Within r2SCAN+rVV10, the (101̄4) facet of ordered Ta₀.₅Nb₀.₅C (space group R3̄m) is found to have an E_vac − EF of 3.70 eV.

Sc₄Zr₉S₂₄ (space group C2/m) was studied in r²SCAN, where its rigidity modulus equals 23 GPa and its Young's modulus of elasticity equals 57 GPa.

The (110) facet of Y₃Zr₂Sn₂Ge (space group Cmcm) was studied in r²SCAN, where its surface energy equals 1.33 J/m^2.

Ba₃O₂(O₂) (space group P4/nmm) was studied in r2SCAN, of the electrons alone, at long wavelengths, where its n_max − n_min equals 0.078 and its refractive index (RI) equals 1.940.

Within r²SCAN, Ba₂Mo₂O₄(OH)F₇ (space group P1̄) is found to have a rigidity modulus of 23 GPa and a Young's modulus of elasticity of 58 GPa.

AgPdF6 (space group P-1) was studied in r²SCAN, where its enthalpy of formation equals -1.42 eV atom⁻¹.

Within self-consistent phonons (a learned potential corrected by r2SCAN, on DFT's structure as the potential relaxed it when warm), Pt2In3 (space group P3m1) (temperature: 300) is found to have a SCPH lowest static phonon frequency of the superlattice at 300 K with an interatomic potential corrected to the r2SCAN level of 28 cm^-1, a lowest cell-doubling ω_static (SCPH, 300 K, r2SCAN-corrected MLP) of 37 cm^-1, a static-limit frequency of the softest q = 0 optical phonon at 300 K from SCPH with a machine-learned force field corrected to r²SCAN of 28 cm^-1, an anharmonicity measure σ including zero-point motion at 300 K from SCPH with an r2SCAN-corrected potential of 0.29, an equilibrium volume at 300 K (SCPH, r2SCAN-corrected MLIP) of 20.44 Å³ per atom and a SCPH phonon free energy at 300 K using a machine-learned potential corrected to r2SCAN of -58.2 meV atom⁻¹.

Within r²SCAN, Gd₁₅CuO₂₄ (space group R3̄) is found to have a maximum atomic magnetic moment μ_max of 6.85 μB, a volume magnetization μ0M of 0.00 T and an energy of the lowest non-ferromagnetic order relative to the ferromagnetic state of -9 meV per magnetic atom.

The (100) surface of SrSO4 (space group P21/c) (against: SiC) was studied in HSE06, as a correction to r2SCAN, where its IP (HSE06) equals 8.65 eV and its electron affinity χ calculated with HSE06 equals 0.64 eV.

MnCo₄Ge₆ (space group I4̄2m) was studied in r²SCAN, where its crystallographic density Dx equals 7.61 g/cm3, its energy relative to competing phases equals 66 meV atom⁻¹, its cohesive energy equals 4.20 eV atom⁻¹ and its total density of states (TDOS) at EF equals 0.28 per eV per atom.

Within PBEsol, CsSc₁₀Hf₄Te₂₄ (space group C2/m) is found to have a crystallographic density Dx of 5.68 g/cm3, an energy relative to competing phases of 30 meV atom⁻¹ and a total density of states (TDOS) at EF of 0.14 per eV per atom.

Within r²SCAN, Cd₃Al₇B₁₂ (space group P3m1) (face: (1 0 15)) is found to have a weighted surface energy of the Wulff shape of 0.61 J/m^2, a relative area of the most exposed facet family in the Wulff construction of 69 %, a flatness of the Wulff construction of 5.19, a crystal elongation from the Wulff construction of 1 and an energy of formation of a 5 nm nanocrystal of 0.060 eV atom⁻¹.

Rb4Hf2B7N7F12 (space group P3) was studied in r2SCAN+rVV10, where its electron self-trapping energy equals 0.70 eV and its depth of the electron polaron state below the conduction band minimum equals 2.56 eV.

LiMg₁₄InSeS₁₅ (space group Amm2) was studied in HSE06, where its magnetic moment equals 0.00 Bohr magnetons per atom.

Within r2SCAN+rVV10, NaBa4C12H8 (space group P3m1) is found to have a mean atomic volume of 13.3 Å³ per atom.

Within the study of adsorption in HSE06+D4 (starting from r2SCAN+rVV10's structures), the (100) facet of Ba₃Pu₂O₇ (space group Cmc2₁) (slab: large) is found to have an E_ads of CO (HSE06+D4) of -1.09 eV.

The (210) facet of Nb₃N (space group Pnma) was studied in r²SCAN, where its surface energy equals 2.40 J/m^2.

KS₉ (space group C2) was studied in r2SCAN+rVV10, where its weighted surface energy of the Wulff shape equals 0.15 J/m^2, its relative area of the most exposed facet family in the Wulff construction equals 29 % and its energy of formation of a 5 nm nanocrystal equals -0.182 eV atom⁻¹.

Within r²SCAN, FeAlSi (space group Fdd2) is found to have an enthalpy of formation of -0.16 eV atom⁻¹.

Within r²SCAN, Ni₃Sb (space group P4̄m2) (remark: the magnetic order is undecided) is found to have a magnetic moment of 0.00 Bohr magnetons per atom.

The (110) facet of Mg₂VF₆ (space group P4₂/mnm) was studied in r2SCAN+U, where its surface energy equals 0.77 J/m^2.

Within r²SCAN, V₇S₈ (space group P1̄) is found to have a B0 of 71 GPa.

Ac₄Ti₃O₁₂ (space group P6₃) was studied in r²SCAN, where its enthalpy of formation equals -3.62 eV atom⁻¹.

Within r²SCAN, CsPt₄SiTe₂ (space group P4/mmm) is found to have a B0 of 61 GPa.